We ran r²SCAN-D4//ωB97X-D3(BJ) on dissociative ionization of gaseous TiF2(NH3) by electron impact to give TiF2 + NH3⁺ + 2 e⁻ (remark: not checked against measurements) and found that its thermochemical threshold energy at 0 K is 11.11 eV.
We ran B2GP-PLYP-D3(BJ)//ωB97X-D3(BJ) on the gas-phase dissociative electron attachment e⁻ + SnH2(C2H4) → SnH(C2H4)⁻ + H (remark: not checked against measurements) and found that its thermochemical threshold energy at 0 K is 1.24 eV.
We ran PBE0-D3(BJ)//ωB97X-D3(BJ) on the gas-phase dissociative ionization e⁻ + AlMe2Cl → AlMeCl + CH3⁺ + 2 e⁻ (remark: not checked against measurements) and found that its thermochemical threshold energy at 0 K is 13.38 eV.
When the gas-phase dissociative ionization e⁻ + Hdmamp → CH3C(CH2)(CH3)OH + NMe2⁺ + 2 e⁻ (parent molecule: 1-dimethylamino-2-methyl-2-propanol) is calculated with PBE0-D3(BJ)//ωB97X-D3(BJ) (remark: a ground state's spin is unsure; the ion is taken intact, though it has a lower isomer), the thermochemical threshold energy at 0 K is 11.89 eV.
We ran B2GP-PLYP-D3(BJ)//ωB97X-D3(BJ) on ion-pair production in the gas phase (e + NBr2 → NBr⁺ + Br⁻ + e) (remark: not checked against measurements; spin-contaminated) and found that its thermochemical threshold energy at 0 K is 8.88 eV.
When the LuI⁻ + I dissociation channel of electron attachment to an isolated LuI2 molecule is calculated with PBE0-D3(BJ)//ωB97X-D3(BJ) (remark: not checked against measurements; includes a large, rough spin-orbit shift), the thermochemical threshold energy at 0 K is 2.66 eV.
We ran PBE0-D3(BJ)//ωB97X-D3(BJ) on dissociative electron capture by gaseous ReCl5 to give ReCl4 + Cl⁻ (remark: not checked against measurements) and found that its thermochemical threshold energy at 0 K is -0.81 eV.
We ran PBE0-D3(BJ)//ωB97X-D3(BJ) on the gas-phase dissociative ionization e⁻ + SiF3(NHMe) → SiF2(NHMe)⁺ + F + 2 e⁻ (remark: not checked against measurements) and found that its thermochemical threshold energy at 0 K is 14.12 eV.
When the gas-phase dissociative ionization e⁻ + Cr(acac)3 → Cr(acac)2 + acac⁺ (rearranged) + 2 e⁻ (acac: acetylacetonato) is calculated with r²SCAN-D4//ωB97X-D3(BJ) (remark: not checked against measurements), the thermochemical threshold energy at 0 K is 12.03 eV.
When the gas-phase dissociative ionization e⁻ + i-C3F7OCH3 → CH3OCFCF3 + CF3⁺ + 2 e⁻ (parent molecule: heptafluoroisopropyl methyl ether) is calculated with r²SCAN-D4//ωB97X-D3(BJ), the thermochemical threshold energy at 0 K is 12.54 eV.
When the gas-phase dissociative electron attachment e⁻ + TiMeF → TiMe⁻ + F is calculated with B2GP-PLYP-D3(BJ)//ωB97X-D3(BJ) (remark: not checked against measurements), the thermochemical threshold energy at 0 K is 5.72 eV.
We ran r²SCAN-D4//ωB97X-D3(BJ) on the gas-phase dissociative electron attachment e⁻ + InCl(OiPr) → InCl + OiPr⁻ (remark: not checked against measurements) and found that its thermochemical threshold energy at 0 K is -0.45 eV.
When the gas-phase dissociative ionization e⁻ + TaCl4(dmp) → TaCl4 + dmp⁺ (rearranged) + 2 e⁻ (dmp: 3-dimethylaminopropyl) is calculated with r²SCAN-D4//ωB97X-D3(BJ) (remark: not checked against measurements), the thermochemical threshold energy at 0 K is 8.15 eV.
When the gas-phase dissociative ionization e⁻ + PMe2(NHMe) → PMe(NHMe)⁺ + CH3 + 2 e⁻ is calculated with CCSD(T)//ωB97X-D3(BJ) (remark: not checked against measurements), the thermochemical threshold energy at 0 K is 9.33 eV.
When the gas-phase dissociative electron attachment e⁻ + SiMe2Cl2 → SiMe2Cl⁻ + Cl is calculated with PBE0-D3(BJ)//ωB97X-D3(BJ) (remark: not checked against measurements), the thermochemical threshold energy at 0 K is 3.46 eV.
When the gas-phase negative-ion formation process NiF + e⁻ → F⁻ + Ni is calculated with B2GP-PLYP-D3(BJ)//ωB97X-D3(BJ) (remark: not checked against measurements), the thermochemical threshold energy at 0 K is 0.97 eV.
When the gas-phase dissociative ionization e⁻ + Ge(OH)(dmamp) → Ge(dmamp)⁺ + OH + 2 e⁻ (dmamp: 1-dimethylamino-2-methyl-2-propoxo) is calculated with ωB97M-V//ωB97X-D3(BJ) (remark: not checked against measurements), the thermochemical threshold energy at 0 K is 9.58 eV.
We ran PBE0-D3(BJ)//ωB97X-D3(BJ) on the gas-phase dissociative electron attachment e⁻ + Zr(NMe2)2 → Zr(NMe2) + NMe2⁻ (remark: not checked against measurements; a ground state's spin is unsure) and found that its thermochemical threshold energy at 0 K is 3.47 eV.
We ran PBE0-D3(BJ)//ωB97X-D3(BJ) on the gas-phase dissociative ionization e⁻ + Sn(OtBu)3 → Sn(OtBu)2 + OtBu⁺ (rearranged) + 2 e⁻ (remark: not checked against measurements) and found that its thermochemical threshold energy at 0 K is 7.31 eV.
When the gas-phase dissociative electron attachment e⁻ + MoCl3(NMe2) → MoCl3 + NMe2⁻ is calculated with PBE0-D3(BJ)//ωB97X-D3(BJ) (remark: not checked against measurements), the thermochemical threshold energy at 0 K is 2.40 eV.
When the gas-phase dissociative electron attachment e⁻ + EtCpH → C6H7⁻ (SMILES [CH2]C1=CC=CC1) + CH3 (parent molecule: 1-ethylcyclopentadiene) is calculated with PBE0-D3(BJ)//ωB97X-D3(BJ) (remark: not checked against measurements), the thermochemical threshold energy at 0 K is 2.34 eV.
We ran CCSD(T)//ωB97X-D3(BJ) on the gas-phase dissociative ionization e⁻ + n-C5H12 → CH3CH2CH2CH2CH2⁺ (rearranged) + H + 2 e⁻ (parent molecule: pentane) and found that its thermochemical threshold energy at 0 K is 11.27 eV.
We ran r²SCAN-D4//ωB97X-D3(BJ) on dissociative electron capture by gaseous C5F12 to give CF3CF2CFCF2CF3 + F⁻ (parent molecule: perfluoropentane) (remark: not checked against measurements) and found that its thermochemical threshold energy at 0 K is 1.38 eV.
We ran r²SCAN-D4//ωB97X-D3(BJ) on the gas-phase dissociative electron attachment e⁻ + IrMeCl2 → IrMeCl⁻ (rearranged) + Cl (remark: not checked against measurements; a ground state's spin is unsure) and found that its thermochemical threshold energy at 0 K is 1.43 eV.